Simulation summary

With r²SCAN molecular dynamics, we obtain for one impact of a neutral 25 eV Ar atom on clean Si(100)-p(2×2) (buckled dimers) + 13.5 F/nm² (incident along the normal, aimed at a point 0.1 Å from the highest Si atom, on a line that passes 1.30 Å from F 0.8 Å above the top and 1.50 Å from F 0.6 Å above the top, slab at 0 K, depths below the host's highest atom, negative above it) (remark: one trajectory, not a mean) a PE gain (t = 1.2 fs) of -0.03 eV, a PE gain (t = 7.1 fs) of 0.15 eV, a PE gain (t = 13.1 fs) of 1.83 eV, a PE gain (t = 19.6 fs) of 8.07 eV, a PE gain (t = 24.7 fs) of 12.99 eV and a PE gain (t = 36.4 fs) of 12.75 eV.
With r²SCAN molecular dynamics, we obtain for one impact of a neutral 8 eV He atom on adsorbate-free W(100) (normal impact, aim point at in-plane distances of 1.65 and 1.80 Å from two outermost-layer W atoms, sample at 0 K, depths referenced to the topmost host atom, negative outward) (remark: one trajectory, not a mean) a PE gain (t = 0.7 fs) of 0.07 eV, a PE gain (t = 4 fs) of 0.26 eV, a PE gain (t = 7.4 fs) of 0.72 eV, a PE gain (t = 11 fs) of 1.75 eV, a PE gain (t = 15 fs) of 3.85 eV and a PE gain (t = 21.4 fs) of 7.35 eV.